Calculated properties

compound	symmetry	theory	mixing energy relative to AlCoNiCu and AlCoNiAg in the Pmmm structure [meV/atom]
Al2Co2Ni2CuAg	Cmmm, no. 65	MACE-MPA-0 (machine-learned potential)	6.691